Simulation summary

[r2SCAN meta-GGA] InAu3O6 (#166): cell volume per atom = 16 Å³ per atom
[r2SCAN meta-GGA] SnZnO2 (#12): maximum directional lattice thermal conductivity at 300 K from the Boltzmann transport equation with r2SCAN = 3.32 W m⁻¹ K⁻¹
[r²SCAN+U] V2FeO6 (#15), temperature: 300 (remark: without scattering by spins): r2SCAN+U Boltzmann-transport lattice thermal conductivity κl along the highest-κ direction at 300 K = 1.28 W m⁻¹ K⁻¹, average lattice thermal conductivity of the isotopically pure crystal at 300 K (BTE, r2SCAN+U) = 1.23 W m⁻¹ K⁻¹, a-axis lattice thermal conductivity κ_lat at 300 K (r2SCAN+U, phonon BTE) = 1.14 W m⁻¹ K⁻¹, lattice thermal conductivity along the b axis at 300 K (BTE, r2SCAN+U) = 1.28 W m⁻¹ K⁻¹, phonon thermal conductivity in the c direction at 300 K from the BTE with r2SCAN+U force constants = 1.25 W m⁻¹ K⁻¹
[r²SCAN+rVV10 with independent particles and HSE06's gap, where absorption reaches 1 per μm] patronite vanadium tetrasulfide (#15) (remark: by direct transitions alone, 0.27 eV above the indirect gap): threshold energy hν for an absorption coefficient of 1 per micron = 2.74 eV
[r²SCANh] Al2Ga2Sb3As (#115): magnetization M = 0.0 μ_B/atom
[r2SCAN meta-GGA] Sn2Be3P4Se (#1): calculated density = 3.99 g/cc, energy above the convex hull of competing phases = 43 meV atom⁻¹, cohesive energy per atom = 3.78 eV atom⁻¹
[r²SCANh] V5MnO12 (#6): largest atom-resolved magnetic moment = 2.67 Bohr magnetons, magnetic polarization J = 0.54 T
[r2SCAN meta-GGA] CuPaGe (#194): magnetization M = 0.0 μ_B/atom